First-principles data

crystal & symmetry & case & method & remark & highest Γ-point phonon frequency [cm-1] \\
\hline
Sr2AuSb & #123 & - & PET-OMat-S (machine-learned potential) & without LO-TO splitting & 136 \\
L21 MnPd2In & - & at 5 GPa & HSE06 & without LO-TO splitting & 196 \\